## orthorhombic HgLi2Se2SiTe2 [Fmm2]
HSE06 results
computed minimum direct energy gap: 1.378 eV

## monoclinic cesium strontium magnesium sulfide (Cs2SrMg2S4) [C2/m]
PBEsol0 results
computed minimum direct energy gap: 4.312 eV

## monoclinic Be4CN8Si3 [C2]
PBEsol results
computed minimum direct energy gap: 3.454 eV

## rhombohedral ordered Sc0.5Al0.5N [R-3m], under an applied pressure of 5 GPa
HSE06 results
computed minimum direct energy gap: 3.830 eV

## zinc telluride (ZnTe)
RS-DDH results
computed minimum direct energy gap: 2.031 eV
expt.: band gap = 2.26 eV (bulk)

## Ca4N2ClI [P-6m2]
WC results
computed minimum direct energy gap: 2.450 eV

## monoclinic At3Ca5P3Sr [Cm], under an applied pressure of 6 GPa
TASK results
computed minimum direct energy gap: 2.684 eV

## trigonal ordered Cd0.5Mg0.5S0.25Te0.75 [P3m1]
HISS results
computed minimum direct energy gap: 2.275 eV

## orthorhombic barium magnesium oxide (BaMg2O3) [Immm], under an applied pressure of 2 GPa
HSE06 results
computed minimum direct energy gap: 5.030 eV

## rhombohedral ordered In0.2Ga0.8P [R3m], +2% strain along the [0001] axis, no transverse cell relaxation
MS2 results
computed minimum direct energy gap: 1.405 eV

## MoS3 [P63]
DD-RSH-CAM results
computed minimum direct energy gap: 0.960 eV

## orthorhombic AuK3O2Rb2Te [Pmm2], cell parameters taken from Rb2K3AgO2Te
RS-DDH results
computed minimum direct energy gap: 3.661 eV

## monoclinic ordered In0.25Ga0.25Al0.5Sb [Cm]
GAM results
computed minimum direct energy gap: 0.396 eV

## trigonal magnesium cadmium oxide (Mg5CdO6) [P-3m1]
HSE06 results
computed minimum direct energy gap: 4.123 eV

## orthorhombic MgS2SeSn2 [Immm]
PBEsol results
remark: doubtful: the gap is so narrow that the bands may be crossed or inverted
computed minimum direct energy gap: 0.816 eV

## monoclinic bismuth sulfide (BiS2) [C2/c]
PBEsol results
computed minimum direct energy gap: 0.551 eV

## cubic cadmium niobium oxide (Cd2Nb2O7) [Fd-3m]
HSE06 results
computed minimum direct energy gap: 4.007 eV

## Ba2Sb2O7 [Imma]
GW (G0W0@r²SCAN) results
computed minimum direct energy gap: 3.582 eV

## orthorhombic InS3Sb [Cmc21], cell parameters taken from InSbSe3
MS1 results
computed minimum direct energy gap: 1.314 eV

## monoclinic calcium magnesium selenide (CaMg5Se6) [C2/m], +1% (100) biaxial strain, out-of-plane dimension fixed
r2SCAN results
computed minimum direct energy gap: 3.095 eV

## tetragonal Ga3NP2 [I-4m2], -1% uniaxial deformation along [001]
PBEsol results
computed minimum direct energy gap: 0.281 eV

## Al4PAs3 [R3m], at 4 GPa
rSCAN results
computed minimum direct energy gap: 2.555 eV

## tetragonal lithium zinc indium oxide (LiZn2InO4) [I-42m]
HSE06 results
computed minimum direct energy gap: 2.715 eV
hole effective mass m_h* harmonically averaged over directions: 0.817 m_e
G_VRH: 36.66 GPa
E_Hill: 98.49 GPa
elastic constant C11: 120.7 GPa
elastic constant C12: 93.96 GPa

## rhombohedral ordered GaSe0.5S0.5 [R3m], -0.5% uniaxial deformation along [1-100]
DD-RSH-CAM+SOC results
computed minimum direct energy gap: 2.459 eV